Calculated properties

formula, space group, case, functional, remark, result
H interstitial near the interfaces of a Hf0.5Zr0.5O2/SiO2/Si(001) gate stack, -, "4.8 Å into the amorphous Hf0.5Zr0.5O2 from interface 2, the first interface of SiO2 with Hf0.5Zr0.5O2, bonded to 1 O at charge +1, bonded to 1 Hf + 2 Zr at charge -1", TASK, one site in one model; shallow levels aren't counted, stable charge across the gap of Si -1 e
"(Mg, Hf)-codoped w-Al0.75Sc0.25N with Mg on 8.33% and Hf on 8.33% of cation sites", -, "stress-free, one quasi-random Al28Sc12Hf4Mg4N48 cell, single domain", r2SCAN+rVV10, not checked against measurements, "piezoelectric constant e33 2.73 C/m²; piezoelectric constant e31 -0.76 C/m²; piezoelectric constant e15 -0.25 C/m²; piezoelectric constant e31,f of a clamped film -2.68 C/m²"
4H-SiC, P63mc, "O on C's site next to interstitial F, 4H polytype, charge 0, spin 1/2, on the quasi-cubic site of C, about Cs symmetry, nucleus: F with 2 Si at 1.67 to 1.98 Å, part of the defect, 1.98 Å from the atom with the most spin", DD-PBE0 on HSE06 geometries, -, isotropic ¹⁹F hyperfine coupling a 492 MHz; axial ¹⁹F hyperfine coupling b (A∥ = a + 2b) 7.95 MHz; net spin on the atom (in its Voronoi cell) 0.020 electrons
"MoO2Br2 + HI → MoO(OH)Br2I (addition, gas phase)", -, -, transition-state theory with Eckart tunneling on ωB97M-V//ωB97X-D3(BJ), "not checked against measurements; part of the path wasn't followed, so the barrier may be higher; may be far slower at low pressure", "log10 of the reaction probability per collision (100 °C, high-pressure limit) -13.8; log10 of the reaction probability per collision (200 °C, high-pressure limit) -11.8; log10 of the reaction probability per collision (300 °C, high-pressure limit) -10.5; log10 of the reaction probability per collision (400 °C, high-pressure limit) -9.6"
2H-MoSe2 (space group P63/mmc) with N replacing 2.08% of the Se atoms (6.7×10²⁰ cm⁻³), -, "bulk layered crystal, periodic array of neutral dopants, at the undoped r2SCAN+rVV10 lattice", r2SCAN+rVV10, not checked against measurements, mean linear lattice strain if the cell were freed -0.195 %; lattice strain along c if the cell were freed -0.154 %; lattice strain perpendicular to c if the cell were freed -0.216 %; linear lattice strain per dopant density -2.91 Å³; calculated change in the band gap from the dopants' lattice strain alone -0.004 eV
TaP, I41md, "free-standing 1.24 nm diameter [110] nanowire, 36 atoms per repeat, as Ta18P18", DFT (r2SCAN), -, share of the bulk's bonds lost in the ideal cut (bonds of up to 3.03 Å) 18 %; share of undercoordinated atoms in the ideal cut 56 %
"tetragonal (P42/nmc) phase of ZrO2 doped with Gd on 12.5% of cation sites, with 3.12% of the O sites vacant for charge compensation", -, "clamped to the polar phase's (111) plane at -2% biaxial strain, in its own lowest orientation, one quasi-random Zr28Gd4O62 cell", DFT (r2SCAN), "the same calculation in r2SCAN+rVV10 missed its lab check; the tetragonal cell is distorted, and is tetragonal only on average", "mean static permittivity (at fixed strain) 35.7; static permittivity normal to the film (at fixed strain, with its fourfold axis at about 55° to the film's normal) 42.5; lowest principal static permittivity (at fixed strain) 26.6; middle principal static permittivity (at fixed strain) 34.6; highest principal static permittivity (at fixed strain) 45.7"
the reaction Al(CH3)3* + MoO2Cl2* → Al(CH3)3Cl* + MoO2Cl* on Mo(111), -, -, r2SCAN+rVV10//rev-vdW-DF2, this method puts whole depositions too far uphill, reaction energy (each species adsorbed separately) 1.13 eV
InGaZnO4 in the amorphous state, -, "O atom (neighbours Ga at 1.96 Å (which has 5 O), Ga at 2.07 Å (5 O), In at 2.21 Å (5 O), In at 2.22 Å (6 O); 3.74 Å from the defect) at interstitial H (charge -1; as H on metal; nearest metals Ga at 1.7 Å, Zn at 1.8 Å, Ga at 2.9 Å, Zn at 2.9 Å and Ga at 3.2 Å)", LAK on r2SCAN geometries, such values missed their lab check; a learned potential made the glass; usually not the lowest form at this charge, quadrupole coupling C_Q of ¹⁷O 1.81 MHz; field-gradient asymmetry η 0.56
"amorphous multicomponent oxide with In, Ga and Zn cations in a mole ratio of 1:2:1", -, "O atom (bonded to 1 In and 2 Ga; 2.71 Å from the defect) at an O vacancy holding one H (charge -1; as H on metal; the missing O was bonded to 3 In and 1 Ga; nearest metals Ga at 2.3 Å, In at 2.3 Å, In at 2.4 Å, In at 2.5 Å and Zn at 3.1 Å)", DFT (r2SCAN), "such values missed their lab check; a learned potential made the glass; it may ionize in a larger cell; metals trap two of the electrons, and in HSE06 such forms are almost never as stable as charge +1; includes a lasting rearrangement of the glass", quadrupole coupling C_Q of ¹⁷O 5.84 MHz; field-gradient asymmetry η 0.13
alpha-As2Te3, C2/m, "Ru on As's site, on the 4i site with 6 Te neighbours at a mean 2.87 Å", DD-RSH-CAM, -, "distance from the Ru atom to its nearest neighbour, Te (charge 0) 2.63 Å; displacement of the Ru atom from the lattice site (charge 0) 0.15 Å; distance from the Ru atom to its nearest neighbour, Te (charge -1) 2.61 Å; displacement of the Ru atom from the lattice site (charge -1) 0.13 Å"
removal of one fluorine atom from an isolated CoF(CO) molecule to leave Co(CO), -, -, CCSD(T)//ωB97X-D3(BJ), not checked against measurements, bond dissociation energy at 0 K 5.57 eV
polar o-Hf0.5Zr0.5O2 with 6.25% of the cations replaced by Sc and 1.56% of the O sites left vacant as compensation, -, "(111) film at -1% biaxial strain, one quasi-random Hf15Zr15Sc2O63 cell, uniform polarization reversal through the tetragonal structure", DFT (r2SCAN), the same calculation in r2SCAN+rVV10 missed its lab check; real films switch at far lower fields, intrinsic coercive field from the path's steepest slope (forward) 12.3 MV/cm; intrinsic coercive field from the path's steepest slope (backward) 10.4 MV/cm
bare (110) face of NiAl, -, "C atom (bonded to H, 2 C and Mg; one of 5 alike) of intact adsorbed MgCp2, coverage 1.08 per nm²", RPBE ΔSCF on r2SCAN+rVV10 geometries, "not checked against measurements; partly dissociated, with a bond stretched by over 18%", "core-level C 1s binding-energy shift (relative to C bonded to H, 2 C and Mg in gaseous MgCp2, after adding the adsorbate-free surface's work function) -1.07 eV"
a-InGaZnO (In:Ga:Zn = 3:1:1) with one O atom replaced by N, -, "at an O site originally bonded to Zn at 1.92 Å, In at 2.06 Å, In at 2.08 Å", DFT (r2SCAN), "a learned potential made the glass; not checked against measurements, and a related check on crystals missed; one site in one model", transition level above valence band (+1/-1) 0.56 eV
amorphous In-Zn-O with In:Zn = 1:2, -, "O atom (bonded to 1 In and 3 Zn; 2.83 Å from the defect) at an O vacancy (charge +2; the missing O was bonded to 2 In and 2 Zn; nearest metals In at 2.2 Å, Zn at 2.3 Å, Zn at 2.4 Å, In at 2.6 Å and Zn at 3.4 Å)", DFT (r2SCAN), such values missed their lab check; a learned potential made the glass; includes a lasting rearrangement of the glass, quadrupole coupling C_Q of ¹⁷O 2.04 MHz; field-gradient asymmetry η 0.61
amorphous Ga-Zn-O with Ga:Zn = 1:5, -, "Ga atom (neighbours O at 1.84, 1.90 and 1.92 Å; H at 1.57 Å; nearest metal Zn at 2.81 Å; 1.57 Å from the defect) at an O vacancy holding one H (charge 0; as H on metal; the missing O was bonded to 1 Ga and 2 Zn; nearest metals Ga at 1.6 Å, Zn at 2.1 Å, Zn at 2.9 Å, Zn at 3.1 Å and Zn at 3.5 Å)", HSE06 on r2SCAN geometries, not checked against measurements; a learned potential made the glass; this method's Ga and In couplings were 30 to 70% too small in two measured radicals; the isotropic part lacks core polarization; this form is never the stable one in HSE06, isotropic ⁶⁹Ga hyperfine coupling 13.8 MHz; principal ⁶⁹Ga hyperfine value (smallest in size) 10.4 MHz; principal ⁶⁹Ga hyperfine value (middle in size) 10.7 MHz; principal ⁶⁹Ga hyperfine value (largest in size) 20.2 MHz
Lu-substituted wurtzite GaN (33.3% cation-site substitution), -, "(0001) film at 0% biaxial strain, one quasi-random Ga32Lu16N48 cell", DFT (LDA), the same calculation in r2SCAN+rVV10 missed its lab check, optical permittivity perpendicular to c 6.24; optical permittivity along c 6.40
amorphous In-Ga oxide (In:Ga = 1:2), -, "O atom (bonded to 2 In and 1 Ga; 1.61 Å from the defect) at interstitial H (charge +1; as a hydroxyl; nearest metals Ga at 2.5 Å, In at 2.6 Å, In at 2.6 Å, In at 2.9 Å and In at 2.9 Å)", DFT (r2SCAN), such values missed their lab check; a learned potential made the glass; includes a lasting rearrangement of the glass, quadrupole coupling C_Q of ¹⁷O 4.42 MHz; field-gradient asymmetry η 0.10
amorphous Ta2O5 surface with 4.7 OH groups per nm² after bis(ethylcyclopentadienyl)ruthenium reacts with O-H* to form O-Ru(EtCp)* and release ethylcyclopentadiene, -, "reaction Ru(EtCp)* + H2 → RuH(EtCp)* + H* (with that H on an atom that held the fragment), 1.27 nm² cell", rev-vdW-DF2//r2SCAN+rVV10, not checked against measurements; one patch of a glass that a learned potential made; the slab has a lower form, transition-state energy (relative to the separated reactants) 0.82 eV; reaction energy (from the separated reactants to the adsorbed products) 0.27 eV
"amorphous multicomponent oxide with In, Ga and Zn cations in a mole ratio of 3:2:1", -, "O atom (bonded to 2 Ga and 2 Zn at 1.83 to 2.16 Å), defect-free, quenched sample 1", LAK on r2SCAN geometries, such values missed their lab check; a learned potential made the glass, quadrupole coupling C_Q of ¹⁷O -2.91 MHz
ZrO2 (Pca2₁) doped with Ge at 6.25% of the cation sublattice, -, "(111) film at -1% biaxial strain, one quasi-random Zr30Ge2O64 cell, single domain, axis 1 the long one and 3 along the polarization as counted from fluorite", DFT (PBEsol), not checked against measurements, elastic constant C44 76 GPa; elastic constant C55 66 GPa; elastic constant C66 105 GPa
the reaction CCHCHCCHCC* → CHCHC* + CCHCC* on Ru(10-15), -, -, rev-vdW-DF2, this method missed its lab check, activation barrier from the adsorbed reactant 1.24 eV
gas-phase reaction SiH2Me2 + NH3 → SiHMe2(NH2) + H2, -, -, ωB97M-V//PBE0-D3(BJ), not checked against measurements; the barrier from the reactants' complex may be much higher, "activation enthalpy at 298 K (one step, from separated reactants) 166.3 kJ/mol; Gibbs energy of activation at 298 K and 1 bar (one step, from separated reactants) 208 kJ/mol; Gibbs energy of activation at 500 K and 1 bar (one step, from separated reactants) 238 kJ/mol; Gibbs energy of activation at 700 K and 1 bar (one step, from separated reactants) 267 kJ/mol"